Compound  Symmetry  Case  Functional  Result
gallium nitride  -  In_Ga-Be_Ga complex  r²SCAN  lowest energy found relative to the nearest-neighbour configuration for defects 4.5 Å apart in charge state -1 0.06 eV
monoclinic hafnium oxide  P21/c  Ti_Hf-Sc_Hf complex  r²SCAN  lowest energy found relative to the nearest-neighbour configuration for defects 4.54 Å apart in charge state -1 0.08 eV
monoclinic zirconia  -  Mg_Zr-La_Zr complex  r²SCAN  lowest energy found relative to the nearest-neighbour configuration for defects 4.56 Å apart in charge state -3 0.10 eV